Computed values

PBEsol on r2SCAN geometries predicts that La diffusion via vacancies in niobium trialuminide (I4/mmm) (at an Al lattice site with a paired Al vacancy, rich limits bounded by the pure elements or by spontaneously forming vacancies, no competing compounds included) (remark: the same calculation in r2SCAN missed its lab check; diffusion in real samples may be far faster) has an E_a for diffusion, equilibrium c_v, Nb-rich of 3.10 eV and an E_a for diffusion, equilibrium c_v, Al-rich of 3.67 eV.

r2SCAN-D4/SMD//B3LYP-D4 with 12 explicit outer waters gives the ligand exchange [WO(OH)₃(H₂O)₂] + C₄H₆O₆ → [WO(C₄H₄O₆)(OH)(H₂O)] + 3 H₂O in water (ligand, in any protonation state: L-tartrate) (remark: not checked against measurements, and ωB97M-V/SMD's mean absolute error on binding constants is 2.5 log units) a base-10 logarithm of the equilibrium constant at 25 °C of 4.2.

HSE06 ΔSCF on r2SCAN geometries gives a Ta(In) center in ZB indium(III) phosphide (charge +2, atom: P with 1 Ta at 2.40 Å and 3 In at 2.65 Å, 2.4 Å from the defect) (remark: such values missed their lab check, which had only other elements; one k-point can split like atoms by about 0.3 eV) a P 2p XPS chemical shift relative to the defect-free host of 0.70 eV.

LC-ωPBE-D3(BJ)/SMD//B3LYP-D4 predicts that the aqueous cleavage of the Si-O bond of SiF-O at a corner of the cube Si8O12, whose other corners bear H (a cluster model of SiO2) by water (+3 explicit H2O, pure H2O, associative) (remark: this method missed its lab check; in ωB97M-V/SMD it lies below a neighboring minimum, so is no barrier from that side) has an activation free energy from the separated reactants to the first transition state (Si–O bond formation) at 25 °C of 51.7 kJ/mol.

RPBE//rev-vdW-DF2 gives the reaction CH3CH2I* → CH2CH2I* + H* on Ru(0001) precovered with 1.9 (Cp) per nm² (1.59 nm² cell) (remark: any barrier to entering the layer is left out; the saddle is mainly another motion than the bond's breaking; a reactant or product has no intact minimum; further bonds break past the saddle) an energy of the activated complex relative to the reactant in the gas phase of 0.13 eV.

r2SCAN gives heavily doped InAs (F-43m) with 3.12% substitution of In by Sc ([Sc] = 5.6×10²⁰ cm⁻³) (periodic dopant array, charge state q = 0, cell fixed to the undoped r2SCAN+rVV10 lattice, no SOC) (remark: not checked against measurements) an electron–dopant scattering potential (rms matrix element × cell volume) for states 0.90 Å⁻¹ apart and 1.27 eV from the band edge of 100 eV Å³.

HISS predicts that the Hᵢ-F(O) associate in wurtzite zinc(II) oxide (N↑ − N↓ equivalent to 1 μB at q = +1 and 0 μB at q = 0) (remark: one charge is never the lowest (negative U); the pair isn't bound at some charges; this method missed its lab check) has a (0/+) charge transition level above the VBM of 1.63 eV and a (0/+) charge transition level below the CBM of 1.84 eV.

harmonic transition-state theory on rev-vdW-DF2 gives the reaction Rh(CH₂CHCH₂)(CO)₂* → Rh(CH₂CCH₂)(CO)₂* + H* on Si-terminated MnP-type RhSi(011) (axes b < a < c) precovered with 7.6 I per nm² (slab area 1.58 × 10⁻¹⁴ cm² per cell) (remark: this method missed its lab check on clean surfaces' barriers; may be too fast, as any rise to the separated fragments isn't counted) a log10 of the reactive sticking probability at 300 °C, assuming no blocking by the layer of -24.3.